Calculated properties

compound & space group & case & method & remark & result \\
\hline
scheelite lutetium orthovanadate & - & fluorine on the oxygen site & r2SCAN with HSE06 band edges & - & ε(1+/0) − Ev 2.78 eV; Ec − ε(1+/0) 1.39 eV \\
NaBS₂O₈ & #13 & chlorine on the oxygen site, on the 4g position, fractional coordinates 0.16, 0.15, 0.99 & HSE06 hybrid DFT & further charges may be stable & ε(1+/1-) − Ev 3.87 eV; Ec − ε(1+/1-) 4.37 eV \\